Computed values

According to MS-PBEl, Se substituting for As (8-fold site) in KCd4As3 in R-3m (1 in 12) has an average DOS within approximately ±0.4 eV of the Fermi level of 0.119 states/eV per atom.
According to r²SCAN, Cd₂Cs₂Po₂S in #12 has an electron effective mass m* of 0.18 mₑ.
At the PBEsol level, arsenopyrite-type rhodium diantimonide(0 0 1) (thickness t = 12.0 Å) shows an electron work function of 4.55 eV.
According to PBEsol, a neutral Au-on-Al antisite in Hf3PdNiAuAl3 in P3 (27-atom cell) has an average DOS within approximately ±0.4 eV of the Fermi level of 0.568 states/eV per atom.
At the r²SCAN level, Ag₂Cu₅(11-20) in #166 (thickness t = 6.7 Å) shows a ⟨dNN⟩ of 2.481 Å, a separation of the film's two opposite outermost atomic planes of 5.895 Å and a minimum atomic pair distance r_min of 2.380 Å.
According to HSE06, S_Se (site 1 of 3) in Cd₄Se₃Te in #7 (site fraction 1/12) has a theoretical width of the largest electronic gap close to EF of 1.415 eV and a theoretical energy gap between occupied and unoccupied states of 1.415 eV.
According to rVV10, a sheet of BiSbSe3 in Pmn21 (2 layers) has an electron effective mass m* of 0.18 mₑ.
At the r²SCAN level, CTiV₂(0 1 0) in #63 (thickness t = 4.3 Å) shows an average DOS within approximately ±0.2 eV of the Fermi level of 1.069 states/eV per atom.
At the r²SCAN level, CaY₂Zn₂ in #127 shows a length of lattice vector a of 8.264 Å, a c lattice constant of 3.819 Å, a D_calc of 4.440 g/cc, a ⟨dNN⟩ of 3.111 Å and a minimum atomic pair distance r_min of 3.082 Å.
At the r2SCAN+rVV10 level, the (100) surface of BPSe4 in I-4 (11.2 Å film) shows an ionization potential (IP) of 5.51 eV.
According to OFR2, Pb_Mn in G-phase Al₁₂Mn (site fraction 1/4) has an average DOS within approximately ±0.4 eV of the Fermi level of 0.377 states/eV per atom.
According to LDA, the (11-20) surface of NiCu3 in P-6m2 (6.2 Å film) has an electron work function of 4.55 eV.
According to vdW-DF2, Pb_Sr in CaInNSr₂ in #123 (site fraction 1/16) (remark: doubtful: it includes the strain energy of another functional's geometry) has a substitution energy E_sub of 1.08 eV.
According to r²SCAN, diiron carbide(0 1 0) in #57 (thickness t = 7.3 Å) has a ⟨dNN⟩ of 1.910 Å, a separation of the film's two opposite outermost atomic planes of 6.720 Å and a minimum atomic pair distance r_min of 1.825 Å.
At the SevenNet-l3i5 (machine-learned potential) level, a neutral Si vacancy (site 3 of 5) in Ge5Si7 in P2 (48-atom cell, Ge-rich) shows a formation energy E_f of 1.93 eV.
According to HSE06, NiTa(0 0 1) in #129 (thickness t = 5.8 Å) has a theoretical band-gap energy of 0.00 eV.